Simulation summary

1. amorphous gallium zinc oxide with an atomic Ga:Zn ratio of 5:1, Ga atom (with a share of the trapped electrons; neighbours O at 1.86, 1.87 and 1.91 Å; nearest metal Ga at 2.40 Å; 2.39 Å from the defect) at interstitial H (charge -1; as a hydroxyl; nearest metals Ga at 2.3 Å, Ga at 2.4 Å, Ga at 2.4 Å, Zn at 2.7 Å and Ga at 3.1 Å): r2SCAN ΔSCF (remark: not checked against measurements; a learned potential made the glass; metals trap two of the electrons; includes a lasting rearrangement of the glass; without the cell's charged background, about 0.2 eV higher per unit of positive charge) Ga 2p core-level shift (CLS) from the mean Ga binding energy in the pristine film -0.87 eV
2. amorphous InGaZn4O7 with an amorphous HfO2 overlayer, Ga atom (bonded to 6 O at 1.89 to 2.29 Å; 3.3 Å from the defect's centre; 0.2 Å into the amorphous InGaZn4O7 from the interface) at an O vacancy with added NH (charge +6; 1.6 Å into the amorphous InGaZn4O7 from the interface) in a stack: HSE06 ΔSCF (remark: atoms' shifts narrowly missed their lab check; one small model of the interface; includes a wider rearrangement of the stack; an unsure alignment; atoms move off their sites; the passivant doesn't stay bonded at the defect) Ga 2p chemical shift relative to the same atom in the absence of the defect 0.53 eV
3. amorphous indium gallium oxide with an atomic In:Ga ratio of 1:2, Ga atom (neighbours O at 1.83, 1.83 and 1.84 Å; H at 1.60 Å; nearest metal Ga at 3.10 Å; 1.6 Å from the defect) at an O vacancy holding one H (charge +1; as H on metal; the missing O was bonded to 1 In and 2 Ga; nearest metals Ga at 1.7 Å, In at 2.0 Å, Ga at 2.6 Å, Ga at 3.3 Å and In at 3.4 Å): r2SCAN ΔSCF (remark: not checked against measurements; a learned potential made the glass; without the cell's charged background, about 0.2 eV higher per unit of positive charge) Ga 2p core-level shift (CLS) from the mean Ga binding energy in the pristine film 0.07 eV